DFT results

Q: What does r2SCAN+U give for AlTiB$_2$O$_6$ (space group R-3)?
A: The volume is 8.7 Å³/atom.